HSE06 on r²SCAN geometries run on amorphous InGaZnO4 of low density (5.53 g/cm³), O atom (bonded to 1 In, 1 Ga and 1 Zn; 3.79 Å from the defect) at an O vacancy (charge 0; the missing O was bonded to 1 In, 1 Ga and 1 Zn; nearest metals Zn at 2.2 Å, In at 2.2 Å, Ga at 2.6 Å, Zn at 3.2 Å and Zn at 3.3 Å) (remark: such values missed their lab check; a learned potential made the glass; it may ionize in a larger cell; the sign means little, as η is near 1) finished: quadrupole coupling C_Q of ¹⁷O = -4.89 MHz